Calculated properties

cubic yttria, copper on the yttrium site, charge +1, spin 1/2, on the Y site with 6 O at a mean 2.28 Å, about C1 symmetry, nucleus: Y with 6 O at 2.21 to 2.44 Å, 2.33 Å from the atom with the most spin | r2SCAN on HSE06 geometries (remark: hardly checked against measurements for such a metal; the isotropic part lacks core polarization) | isotropic ⁸⁹Y hyperfine coupling a: 6.46 MHz | axial ⁸⁹Y hyperfine coupling b (A∥ = a + 2b): 0.19 MHz